DFT results

Na4H3F in P4/mmm, (110) surface, 7.2 Å film / DFT (LDA) / ionization energy: 4.58 eV